Computed values

According to r2SCAN+rVV10, rhombohedral RbSmS2(10-14) deposited on tetragonal BaTiO3(210) has an interface separation energy of 1.32 J/m^2, a closest atomic contact across the interface of 2.35 Å and an interface dipole of -0.200 eV.
At the r2SCAN+rVV10 level, α-W(110) deposited on cubic Ca3SnO(110) (remark: this method failed a lab check: work of separation) shows an interface separation energy of 1.53 J/m^2.
At the r2SCAN+rVV10 level, cubic CdTe(110) deposited on tetragonal BaTiO3(110) shows an interface separation energy of 0.554 J/m^2, a closest atomic contact across the interface of 2.18 Å and an interface dipole of 0.423 eV.
According to DFT (r2SCAN), Ta2AlC MAX phase has a bulk modulus K of 208 GPa. As measured, it has a bulk modulus of 251 GPa (MAX phase).